Q: What does DD-RSH-CAM give for Ge on Sc's site in ScAl7N8 (space group Cm) (an ordered alloy) (remark: this charge state isn't settled)?
A: The distance between Ge and its nearest neighbor N in the +1 charge state is 1.86 Å, the Ge off-site displacement, q = +1 is 0.05 Å, the distance between Ge and its nearest neighbor N in the -1 charge state is 1.96 Å and the Ge off-site displacement, q = -1 is 0.06 Å.

Q: What does r2SCAN meta-GGA give for Ge on Al's site in YAl3N4 (space group Cm) (an ordered alloy, on the 2a site with 4 N neighbours at a mean 1.96 Å) (remark: this charge state isn't settled)?
A: The distance between Ge and its nearest neighbor N in the 0 charge state is 1.94 Å, the Ge off-site displacement, q = 0 is 0.17 Å, the distance between Ge and its nearest neighbor N in the -1 charge state is 1.99 Å and the Ge off-site displacement, q = -1 is 0.20 Å.